DFT results

Task: estimate the DD-PBE0 on HSE06 geometries result for the Ge-vacancy pair (Ge$_{Al}$–V$_{Al}$) in AlN (aluminum nitride) (charge +1, spin 3/2, about Cs symmetry, nucleus: Al with 4 N at 1.87 to 1.90 Å, 3.18 Å from the atom with the most spin, mean of 2 alike).
Answer: quadrupole coupling eQVzz/h of ²⁷Al 3.93 MHz and net spin on the atom (in its Voronoi cell) 0.000 electrons

Q: What does r²SCAN on HSE06 geometries give for the C-Ge pair (C$_{Al}$–Ge$_{Al}$) in α-Al$_{2}$O$_{3}$ (charge -1, spin 1/2, about C3 symmetry, nucleus: Al with 6 O at 1.89 to 1.94 Å, 2.95 Å from the atom with the most spin) (remark: this charge is never the stable one)?
A: The quadrupole coupling eQVzz/h of ²⁷Al is 0.87 MHz and the net spin on the atom (in its Voronoi cell) is 0.010 electrons.